DFT results

* AlB2P2As, (100)-cut slab, about 9 Å thick (on the ordered crystal's own axes), with Sb for the outermost As: PBEsol electron work function 4.77 eV
* InNbTa(100) (space group No. 107), 5.2 Å film: r²SCAN electron work function 3.47 eV
* ZnCrTi2(110) (space group No. 123), 10.8 Å film: r²SCAN electron work function 4.47 eV
* Co2Ni3As2, (010) film, about 11 Å thick (on the ordered crystal's own axes): LDA electron work function 4.24 eV
* NbTiSi(10-10) (space group No. 189), 5.9 Å film: HSE06 electron work function 3.87 eV
* In2Pd(100) (space group No. 140), 9.8 Å film: BLYP electron work function 3.66 eV
* PdY5Te4(110) (space group No. 87), 13.4 Å film: PBEsol electron work function 3.43 eV
* Ga2Zn2Ca2Sr(11-20) (space group No. 166), 11.2 Å film: PBEsol electron work function 3.38 eV
* CoIr2(100) (space group No. 12), 9.3 Å film: PBEsol electron work function 5.27 eV
* Ag4AuPd(100) (space group No. 12), 8.5 Å film: r²SCAN electron work function 4.07 eV
* SrLaNiO4 (space group I4mm), (100) surface, 7.6 Å film: HSE12 (remark: doubtful: this k-mesh is coarse for a metal) electron work function 3.86 eV
* AlCuRhHf(110) (space group No. 216), 8.8 Å film: r²SCAN electron work function 4.13 eV
* In3Se2(100) (space group No. 43), 6.1 Å film: HSE06 (remark: doubtful) electron work function 4.68 eV
* NiInSb(110) (space group No. 216), 4.4 Å film: SG4 (remark: doubtful) electron work function 4.22 eV
* Pd2ZrHf3(110) (space group No. 99), 6.9 Å film: r²SCAN electron work function 3.86 eV
* Sc4Pt2AgZn (space group R-3m), (11-20) surface, 11.6 Å film: r²SCAN electron work function 3.74 eV
* Ta2Zr(10-10) (space group No. 194), 9.6 Å film: HSE06 electron work function 3.82 eV
* La2Mg6Ge3, (10-10)-cut slab, about 7 Å thick (on the ordered crystal's own axes), with Sn for the outermost Ge: HSE06 (remark: doubtful: this k-mesh is coarse for a metal) electron work function 3.88 eV
* TaHf2Se6, neutral hafnium-site vacancy in a sheet, 27-atom cell: HSE06 (remark: doubtful) electron work function 6.06 eV
* W2TaZrC4(010) (space group No. 11), 4.7 Å film: PBEsol electron work function 4.22 eV
* ScHf4Rh5 (space group P4/mmm), (110) surface, 6.9 Å film: HSE06 electron work function 4.12 eV
* PdPtFe2(110) (space group No. 123), 7.6 Å film: PBEsol electron work function 4.89 eV
* Pt2Y7Se2(010) (space group No. 44), 22.6 Å film: r²SCAN electron work function 3.54 eV
* GaNi2Ca(10-10) (space group No. 194), 7.1 Å film: PBEsol electron work function 3.51 eV
* zirconium carbosulfide MAX phase(11-20) (space group No. 194), 6.8 Å film: LDA electron work function 3.43 eV
* Ga3Bi (space group P63/mmc), (10-10) surface, 11.4 Å film: OFR2 electron work function 4.12 eV
* NiCo2Rh(11-20) (space group No. 156), 3.8 Å film: HSE06 electron work function 4.37 eV
* La2IrAg (space group R-3m), (11-20) surface, 6.3 Å film: PBEsol electron work function 3.11 eV
* ZnNb2Hf2(110) (space group No. 139), 7.0 Å film: optPBE-vdW electron work function 4.51 eV
* orthorhombic perovskite calcium ruthenium trioxide(001), 5.3 Å film: PBEsol electron work function 4.18 eV
* Ti3Sc(001) (space group No. 59), 15.7 Å film: GAM electron work function 3.28 eV
* Sb5Se5S2(100) (space group No. 12), 13.1 Å film: BEEF-vdW (remark: doubtful) electron work function 4.58 eV